DFT-r2SCAN gives Mg₂Ni₂Sn (space group #127) a magnetic moment per atom of 0.00 Bohr magnetons per atom. DFT-r2SCAN predicts that WSe2: monolayer WSe2 with 3 Si added and 2 Se removed, structure 285c5d has an energy relative to the initial configuration of -1.62 eV. B3LYP-D3(BJ) saddle energies with OrbMol vibrations in transition-state theory and a hole-coating simulation gives Me2BCl at 100 °C a log₁₀(exposure to coat the hole/(Pa·s)) of 1.41. HSE06, with the vacuum from r2SCAN+rVV10 gives the (100) surface of monoclinic Pb3(PO4)2 (space group C2/c) (against: CdTe) a HSE06 ionization potential of 6.11 eV and an EA (HSE06) of 1.33 eV. DFT-r2SCAN predicts that Au₃InPb (space group #14) has a cell volume per atom of 22.6 Å^3/atom. DFT-PBE gives homoepitaxial growth of Al on Al(100) at 270 K with a flux of 0.17 ML s⁻¹ a migration barrier over a descending step of 0.416 eV. VASP (HSE06, coarse mesh) gives the In₂AsP system under study a log10 of the direct Auger recombination coefficient for electrons of -30.30 cm⁶/s and a lower of the Γ–X and Γ–L valley separations of 0.968 eV. r2SCAN+rVV10 predicts that TlCoS₂ (space group #166) has a computed E_g of 0.00 eV. DFT-r2SCAN predicts that BeAl2S4 (space group Fd-3m) has a computed E_g of 2.68 eV. VASP (PBEsol) predicts that WS2 with 25% MoS2, doped with 10^17.5 cm⁻³ Nb, grown at 1025 °C with anion share 1 (remark: an upper limit) has a base-10 logarithm of the compensating charge per cubic centimeter of 12. VASP (PBEsol with hybrid band edges) predicts that lithium-doped ZnTe with a dopant concentration of 10^16.8 cm⁻³, grown at 1000 °C and anion share 0.98 (remark: in holes, at the solubility limit) has a common logarithm of the doping limit per cubic centimetre of 18.90. r2SCAN+rVV10 predicts that chalcopyrite CuBTe₂ has an E_f of 0.10 eV atom⁻¹.